Computed values

Task: estimate the GW (G₀W₀@PBE) result for LiI in Fm-3m.
Answer: theoretical direct band gap 6.127 eV
Experiment gives it a band gap of 5.9 eV.

Q: What does GFN1-xTB (tight binding) give for TiSSe in P-6m2 (remark: doubtful: it relaxed to a cell whose proportions differ from the given one's by over 8%)?
A: The mean atomic volume is 18.0 Å3/atom.